DFT results

NiSi2 [Fm-3m], Ti on Si's site
functional: RPBE
remark: not checked against measurements; the real crystal may never be dilute in its defects
formation energy relative to that of Ti's most stable site (extreme Si-rich limit, where a native defect costs no energy): 0.69 eV